According to RPBE//rev-vdW-DF2, CHNH_ad → CNH_ad + H_ad on TiSi2(021) (C49 phase, Si termination, axes b > c > a) (remark: not checked against measurements) has a reaction energy at infinite separation of the adsorbed species of 0.47 eV.
According to optB88-vdW//r²SCAN+rVV10, the reaction hexyne → C6H10* (in which its C bonds to the surface's O; hexyne = 3-hexyne) on amorphous MoO3 with 4.1 × 10¹⁴ OH/cm² (model of Mo native oxide) (simulation cell cross-section 1.46 nm²) (remark: not checked against measurements; one patch of a glass that a learned potential made; the path was followed in a higher electronic state) has an E(adsorbed products) − E(separated reactants) of -1.70 eV.
According to r²SCAN+rVV10//rev-vdW-DF2, CC(O)O* dissociation into CO2* and C* on Ru(0001) (remark: not checked against measurements) has a reaction energy at infinite separation of the adsorbed species of -0.50 eV.
According to ωB97M-V//r²SCAN+rVV10, the reaction Mo(MeCp)(CO)2(NO) → Mo(MeCp)(CO)(NO)* + CO (Mo(MeCp)(CO)2(NO) = dicarbonyl(methylcyclopentadienyl)(nitrosyl)molybdenum) at a full inhibitor layer of acetic acid (bound by AcOH + NH2* → C2H3O2* + NH3; 4.3 per nm²) on amorphous Si3N4 with 4.3 NH2 and 4.3 NH per nm² (1.16 nm² cell) (remark: not checked against measurements; its edge-sharing tetrahedra may be unusually reactive; one patch of a glass that a learned potential made; the slab has a lower form) has an E(adsorbed products) − E(separated reactants) of 0.56 eV and a ΔE_rxn (separated reactants → separated products) of 0.76 eV.
According to RPBE//rev-vdW-DF2, the bimolecular surface reaction of Zn(C2H5) and RhF6 adsorbates to Zn(C2H5)F and RhF5 adsorbates on the (111) face of rhodium (remark: this method puts whole depositions too far uphill) has a reaction energy at infinite separation of the adsorbed species of -0.70 eV.
At the rev-vdW-DF2 level, the reaction MoO2Cl2* → MoOCl2* + O* on Mo(110) precovered with 6.2 O per nm² (1.12 nm² cell) (remark: this method puts whole depositions too far uphill; the layer rearranges into a higher form than its reference, and a lower one may exist; an adsorbed state may be short-lived; it may split as it lands) shows a reaction energy at infinite separation of the adsorbed species of 0.02 eV.
According to optB88-vdW//rev-vdW-DF2, CCHCHCHC* → CCHCHCC* + H* on Al/Rh-terminated RhAl(110) (remark: not checked against measurements) has a reaction energy at infinite separation of the adsorbed species of 0.52 eV.
At the optB88-vdW//rev-vdW-DF2 level, N(CH3)2* + N2H4* -> HN(CH3)2* + NH2NH* on N/Ti-terminated TiN (100) (remark: not checked against measurements) shows a reaction energy at infinite separation of the adsorbed species of -0.27 eV.
At the optB88-vdW//rev-vdW-DF2 level, the conversion of adsorbed MoO(NH) to adsorbed Mo(OH)N on Mo/N-terminated β-Mo2N(001) (remark: this method puts whole depositions too far uphill) shows a reaction energy at infinite separation of the adsorbed species of 0.81 eV.
At the optB88-vdW//rev-vdW-DF2 level, IrH(PF3)3 dissociation into IrH(PF3)2 and PF3 on the Si-terminated (011) surface of IrSi (lattice axes b < a < c) (remark: this method puts whole depositions too far uphill) shows a reaction energy at infinite separation of the adsorbed species of -0.73 eV.
According to r²SCAN+rVV10, the etch step F2(g) → F (on a further Ge) + F (on the site's own Ge), with none of the surface's bonds parted (the first reaction of F2 near the Ge-Si dimer bond of (*Ge)2(*SiF)GeF) on Si0.5Ge0.5(100)-(2×1), with one F on each dimer atom (1.22 nm^2 surface supercell) (remark: not checked against measurements; a structure isn't fully relaxed; its electronic state is in doubt; one random arrangement of the alloy) has an energy change from the separated reactants to the product of -4.27 eV.
According to optB88-vdW//rev-vdW-DF2, the reaction Ta(N(CH3)2)4(NH)* → Ta(N(CH3)2)3(NH)* + N(CH3)2* on N-terminated ε-TaN(10-11) (remark: this method puts whole depositions too far uphill) has a reaction energy at infinite separation of the adsorbed species of -2.14 eV.
According to RPBE//r²SCAN+rVV10, the reaction O-GaMe2* + H → O-GaMe(CH2)* + H2 (hydrogen abstraction by a radical; following O-H* + GaMe3 → O-GaMe2* + CH4; the grafted Ga is bonded to one O and one OH of the surface) on low-cristobalite SiO2(101) carrying 4.9 single (Q³) SiOH groups per 100 Å² (slab area 1.63 nm² per cell) (remark: not checked against measurements) has a ΔE_rxn (separated reactants → separated products) of -0.14 eV, an energy of reaction with all products still adsorbed, relative to the isolated reactants of -0.10 eV and an energy change on desorption of the product molecule (adsorbed → gas) of -0.04 eV.
At the rev-vdW-DF2 level, the reaction CH2CH* → CH2* + CH* on Pt(111) (remark: not checked against measurements) shows a reaction energy at infinite separation of the adsorbed species of -0.05 eV.
According to r²SCAN+rVV10, the etch step (*Si)2SiF2 + HCl(g) → (*Si)SiClF2 + *SiH (HCl breaking the Si-Si back bond; once the site has reacted with 1 F2) on Si(111) with a single fluorine atom chemisorbed on each first-layer silicon atom (supercell cross-section 1.15 nm²) (remark: not checked against measurements; an adsorbed atom starts beneath the surface; other bonds change too) has an E_rxn (product minus isolated reactants) of -0.69 eV.
At the optB88-vdW//r²SCAN+rVV10 level, the reaction [S]* + Hf(NMe2)4 → NMe2* + [S]Hf(NMe2)3 (Hf(NMe2)4 = tetrakis(dimethylamido)hafnium) at a full inhibitor layer of butanethiol (bound by BuSH → C4H9* + S* + ½ H2; 2.7 per nm²), less one molecule per cell, on clean W(110) (simulation cell cross-section 1.48 nm²) (remark: not checked against measurements) shows a ΔE_rxn (separated reactants → separated products) of 2.90 eV.